First-principles data

compound, symmetry, system, method, remark, result
cubic ZnPtHfMg, "F-43m, no. 216", "+1.5% biaxial strain in the (001) plane, other dimensions held", MACE-MPA-0 (machine-learned potential), -, lowest optical phonon at the zone centre (negative if imaginary) 78.67 cm⁻¹
tetragonal InWZr2, "P4/mmm, no. 123", -, r2SCAN meta-GGA, without LO-TO splitting, highest zone-center phonon frequency 223 cm⁻¹
hexagonal ZnIr3, "P-6m2, no. 187", -, r2SCAN meta-GGA, -, density 18.99 g/cm³; mean distance to the nearest neighbour 2.669 Å; lattice constant a 2.731 Å; lattice constant c 8.690 Å; mean distance from the Ir site to its 12 nearest neighbours 2.713 Å
Zr2Ag2GaAl, P-6m2, -, DFT (PBEsol), -, density of states within about 0.2 eV of the Fermi level 0.773 states/eV per atom; shear modulus (Hill average) 56.87 GPa; Young's modulus (Hill average) 147.1 GPa; elastic constant C11 225.6 GPa; elastic constant C12 81.69 GPa; elastic constant C13 86.94 GPa